Ru(CH3C(O)CHC(CH2)O)(acac)2 adsorbed on Ru(0001), acac: acetylacetonate by rev-vdW-DF2 (remark: close to its periodic image, so may depend on the cell's size) -> Bader charge on the adsorbate (net) -1.74 e, adsorption-induced work function shift Δφ for a surface area of 1.59 nm² per adsorbate -1.51 eV, highest harmonic wavenumber of the adsorbate 3097 cm^-1
CH2CHCH on Mo(110) by rev-vdW-DF2 -> Bader charge on the adsorbate (net) -1.08 e, adsorption-induced work function shift Δφ for a surface area of 1.12 nm² per adsorbate -0.36 eV, highest harmonic wavenumber of the adsorbate 3039 cm^-1
BuOH adsorbed on Co(0001), with a full layer of H in fcc hollows, coverage 1.19 per nm², intact by r2SCAN+rVV10 -> Bader charge on the adsorbate (net, positive for electron loss) -0.02 e, Δφ upon adsorption -0.23 eV, modulus of the adsorbate's Hirshfeld-projected spin magnetic moment 0.00 μB
C2H2 adsorbed on Si-precovered Rh(111) with 15.9 Si atoms per nm², 1.01 nm² cell by rev-vdW-DF2 -> Bader charge on the adsorbate (net) -1.64 e, work function shift upon adsorption -0.45 eV, highest harmonic wavenumber of the adsorbate 3079 cm^-1
OH on Ir(111) precovered with 0.25 ML O in fcc sites, (2×2) cell, coverage 0.98 per nm², intact by r2SCAN+rVV10 -> Bader charge on the adsorbate (net, positive for electron loss) -0.40 e, Δφ upon adsorption 0.04 eV, modulus of the adsorbate's Hirshfeld-projected spin magnetic moment 0.00 μB
HI adsorbed on bare RuAl(110), coverage 1.00 per nm², intact by r2SCAN+rVV10 (remark: at best metastable, as a reacted form is lower in r2SCAN+rVV10) -> Bader charge on the adsorbate (net, positive for electron loss) 0.06 e, Δφ upon adsorption -0.58 eV
adsorbed HfCl4 on Si(111):H with every surface Si site bearing one H, coverage 0.87 per nm², intact by r2SCAN+rVV10 -> Bader charge on the adsorbate (net, positive for electron loss) -0.03 e, adsorption-induced vacuum level shift 0.29 eV
CH3CH2CH/C54-TiSi2(131) (Si/Ti-terminated, axis convention a < b < c) by rev-vdW-DF2 -> Bader charge on the adsorbate (net) -1.15 e, adsorption-induced work function shift Δφ for a surface area of 1.11 nm² per adsorbate -0.46 eV, highest harmonic wavenumber of the adsorbate 3020 cm^-1
SiH3SiH2SiH2 adsorbed on Si-terminated CoSi2(111) by rev-vdW-DF2 (remark: a pose with a barely broken bond is lower; some starts fell apart, so it may be short-lived) -> Bader charge on the adsorbate (net) 0.00 e, adsorption-induced work function shift Δφ for a surface area of 1.12 nm² per adsorbate 0.03 eV, highest harmonic wavenumber of the adsorbate 2143 cm^-1
CHF3 on mono-Cl-terminated Ge(100)-(2×1), both dimer atoms carrying one Cl each, coverage 0.78 per nm², intact by r2SCAN+rVV10 -> Bader charge on the adsorbate (net, positive for electron loss) -0.02 e, adsorption-induced vacuum level shift 0.38 eV
SeEt2 adsorbed on hydroxylated α-Al2O3(0001), with 15.3 bridging OH per nm², coverage 0.73 per nm², intact by r2SCAN+rVV10 -> Bader charge on the adsorbate (net, positive for electron loss) 0.03 e, adsorption-induced vacuum level shift 0.03 eV
1,2,4-triazole adsorbed on amorphous HfO2 with 6.7 OH per nm², coverage 0.84 per nm², intact by r2SCAN+rVV10 (remark: one small patch, and a learned potential made the glass) -> Bader charge on the adsorbate (net, positive for electron loss) 0.03 e, adsorption-induced vacuum level shift -0.13 eV
Mo(N(CH3)2) adsorbed on Si-terminated Mo5Si3(110) by rev-vdW-DF2 -> Bader charge on the adsorbate (net) 0.26 e, adsorption-induced work function shift Δφ for a surface area of 1.01 nm² per adsorbate -0.77 eV, highest harmonic wavenumber of the adsorbate 2995 cm^-1
Ti(C2H4)I3 adsorbed on the Al-terminated Al3Ti(110) surface by rev-vdW-DF2 (remark: some starts fell apart, so it may be short-lived) -> Bader charge on the adsorbate (net) -2.05 e, adsorption-induced work function shift Δφ for a surface area of 1.4 nm² per adsorbate 0.12 eV, highest harmonic wavenumber of the adsorbate 2987 cm^-1
Ti(HI)(NH)I/TiN(100) with mixed N/Ti termination by rev-vdW-DF2 -> Bader charge on the adsorbate (net) -0.35 e, adsorption-induced work function shift Δφ for a surface area of 1.07 nm² per adsorbate 0.72 eV, highest harmonic wavenumber of the adsorbate 3425 cm^-1
SnCl4 adsorbed on bare NiSi(010), in the setting Pnma, whose b is the shortest axis, coverage 0.89 per nm², intact by r2SCAN+rVV10 (remark: partly dissociated, with a bond stretched by over 18%; the thin slab distorts; the surface is metastable, as it has a lower form; at best metastable, as a reacted form is lower in r2SCAN+rVV10) -> Bader charge on the adsorbate (net, positive for electron loss) -1.28 e, Δφ upon adsorption 0.39 eV
CH4/α-cristobalite SiO2(101), single-silanol density 4.9 nm⁻², coverage 0.61 per nm², intact by r2SCAN+rVV10 -> Bader charge on the adsorbate (net, positive for electron loss) 0.01 e, adsorption-induced vacuum level shift -0.09 eV
Ti(CH3NCH2)(N(CH3)2)2Cp adsorbed on Al-terminated γ-TiAl(110) by rev-vdW-DF2 -> Bader charge on the adsorbate (net) -1.18 e, adsorption-induced work function shift Δφ for a surface area of 1.83 nm² per adsorbate -0.91 eV, highest harmonic wavenumber of the adsorbate 3169 cm^-1
AlHI on Cu(111) by rev-vdW-DF2 (remark: an adsorbate has partly split) -> Bader charge on the adsorbate (net) 0.61 e, adsorption-induced work function shift Δφ for a surface area of 0.9 nm² per adsorbate -0.18 eV, highest harmonic wavenumber of the adsorbate 1866 cm^-1
CH2C(C)NC/CoSi(100) with mixed Co/Si termination by rev-vdW-DF2 -> Bader charge on the adsorbate (net) -1.93 e, adsorption-induced work function shift Δφ for a surface area of 1.17 nm² per adsorbate 0.03 eV, highest harmonic wavenumber of the adsorbate 3125 cm^-1
HfCp2Me2 adsorbed on 4H-SiC(0001), with one OH on each top Si atom, coverage 1.02 per nm², intact by r2SCAN+rVV10 (remark: an idealized termination) -> Bader charge on the adsorbate (net, positive for electron loss) 0.01 e, adsorption-induced vacuum level shift 0.20 eV
SiClI2 adsorbed on Ni-terminated δ-Ni2Si(100) (axes b < a < c) by rev-vdW-DF2 (remark: a bond is so stretched that an adsorbate may be little more than its pieces; some starts fell apart, so it may be short-lived) -> Bader charge on the adsorbate (net) 0.04 e, adsorption-induced work function shift Δφ for a surface area of 1.05 nm² per adsorbate -0.06 eV, highest harmonic wavenumber of the adsorbate 532 cm^-1
Cu(CH3)* on Al-terminated θ-CuAl2(001) by rev-vdW-DF2 -> Bader charge on the adsorbate (net) -0.79 e, adsorption-induced work function shift Δφ for a surface area of 1.46 nm² per adsorbate 0.26 eV, highest harmonic wavenumber of the adsorbate 3019 cm^-1
adsorbed cyclo[CH(SiI2)CHCHCHCH] on the Si-terminated NiSi2(111) surface by rev-vdW-DF2 -> Bader charge on the adsorbate (net) -1.18 e, adsorption-induced work function shift Δφ for a surface area of 1.15 nm² per adsorbate -0.12 eV, highest harmonic wavenumber of the adsorbate 3095 cm^-1